Calculated properties

rock-salt LiCl by BLYP (remark: of the electrons alone, at long wavelengths) → real part of the refractive index 1.68, double refraction 0.000; vs observed: refractive index = 1.66 (rocksalt, single crystal)
Cu3CdTi4O12 (Im-3), on the r2SCAN+rVV10 structure by HSE06 (remark: on the structure from r²SCAN+rVV10, of the electrons alone, at long wavelengths) → real part of the refractive index 2.45, double refraction 0.000
K2NiF4-type Sr2TiO4 by r2SCAN (remark: of the electrons alone, at long wavelengths) → real part of the refractive index 2.13, double refraction 0.0529
monoclinic Ba(N3)2 (P2_1/m, no. 11) by PBEsol (remark: of the electrons alone, at long wavelengths) → real part of the refractive index 1.78, double refraction 0.342